DFT results

[r2SCAN+rVV10] cesium strontium fluoride (Cs2SrF4) in Cmce: theoretical band gap = 6.47 eV
[DFT-r2SCAN] Nb5Si3P in P63/mcm: net magnetic moment = 0.00 μB/atom
[r2SCAN+rVV10] rubidium cadmium oxide (Rb2CdO2) in Pbcn, (100) face: ionization energy = 2.73 eV
[DFT-HSE06] AlMgBO4 in Pnma: theoretical least direct gap = 8.41 eV